According to DFT-PBEsol, Mg2CdZnTe4 (magnesium cadmium zinc telluride) (R3m) has an electronic density of states near the Fermi level (within about 0.2 eV) of 0.330 states/eV per atom. At the HSE12 level, Ba2RuAlO6 (barium ruthenium aluminum oxide) (Fm-3m) (applied [110]–[001] shear of +3%) (remark: not the ground state) shows a total magnetic moment per atom of 0.30 μ_B/atom. According to PET-OMat-S (machine-learned potential), Fe4Al3Si (P4/mmm) has a ΔEf of -0.39 eV/atom. At the DFT-HSE06 level, ordered In0.8Al0.2Bi (I-4) shows an electronic density of states near the Fermi level (within about 0.4 eV) of 0.057 states/eV per atom. At the DFT-PBEsol level, LaPtC2 (lanthanum platinum carbide) (Amm2) shows a cell volume per atom of 15.1 A^3/atom. According to DFT-PBEsol, Cu2MnZrTe4 (Fmm2) has a total magnetic moment per atom of 0.00 μ_B/atom. At the HISS level, HfS (I41md) (-3% biaxial strain in the (001) plane, other dimensions held) shows a strain-induced change in total energy of 43.45 meV per atom and a direction-averaged in-plane stress σip (positive for tension) of -14.70 GPa. According to DFT-HSE06, K3RbLi2Bi2 intermetallic (Pm) has a largest normal-mode wavenumber at the simulation cell's Brillouin-zone center of 420.4 cm-1 and a mixing enthalpy with respect to Cmcm Rb2LiBi and Cmcm K2LiBi of 2.380 meV per atom. At the WC level, NaInS2 (P-3m1) shows an elastic-constant Debye temperature TD of 310.9 K. According to DFT-PBEsol, Ru3As7P5 (P1) (+2% uniaxial strain along [010]) has a strain-induced change in total energy of 3.871 meV per atom and a stress along the uniaxial loading direction (positive for tension) of 3.591 GPa. At the r2SCAN+rVV10 level, FeOsC8O8 (C2/m) shows a mean separation ⟨d⟩ between osmium and its 4 closest neighbors of 1.943 Å and a mean separation ⟨d⟩ between iron and its 4 closest neighbors of 1.790 Å. At the MACE-MPA-0 (machine-learned potential) level, LaYMn2Rh2P4 (C222) shows a ΔEf of -1.01 eV/atom. At the r2SCAN+D3(BJ)-ATM level, In2GaAl2Sb5 (indium gallium aluminum antimonide) (R3m) (remark: doubtful: the gap is so narrow that the bands may be inverted) shows a hole eff. mass (directional harmonic avg.) of 0.106 m₀. According to DFT-PBEsol, CaMgPt2Al (I-4m2) has a lowest ω_opt(Γ) (< 0 if imaginary) of 94.29 cm-1. At the DFT (LDA) level, WMoRu4Ir2 intermetallic (Amm2) shows an electronic density of states near the Fermi level (within about 0.2 eV) of 0.650 states/eV per atom. At the vdW-DF3-opt1 level, SrGe2Bi (P4/mmm) (remark: without LO-TO splitting) shows a highest-frequency Γ mode without LO–TO splitting of 159 cm-1.